| Formula | System | Functional | Remark | Result |
|---|---|---|---|---|
| loss of one N atom from adsorbed HCN to the Ru(10-15) surface, leaving CH* and N* | - | rev-vdW-DF2 | this method missed its lab check | activation energy from the adsorbed reactant 0.88 eV; energy of the activated complex relative to the reactant in the gas phase -1.81 eV |
| the reaction Al(N(CH3)2)(CH3)* → Al(CH3)* + N(CH3)2* on Mo(110) | - | RPBE//rev-vdW-DF2 | - | activation energy from the adsorbed reactant 0.29 eV |
| transfer of one oxygen atom from adsorbed RhO(acac) to the Rh(211) surface to leave adsorbed Rh(acac) | acac: acetylacetonate | RPBE//rev-vdW-DF2 | - | activation energy from the adsorbed reactant 0.35 eV |
| cyclo[C(CHCH<sub>3</sub>)CHCHCHCH]* → cyclo[C(CHCH<sub>2</sub>)CHCHCHCH]* + H* on Ir(111) | - | optB88-vdW//rev-vdW-DF2 | the same calculation in rev-vdW-DF2 missed its lab check | activation energy from the adsorbed reactant 0.81 eV; energy of the activated complex relative to the reactant in the gas phase -2.68 eV |
| elementary step *BN → *B + *N on the Si-terminated tetragonal MoSi<sub>2</sub>(112) surface | - | rev-vdW-DF2 | this method missed its lab check; the surface itself rearranges | activation energy from the adsorbed reactant 1.34 eV |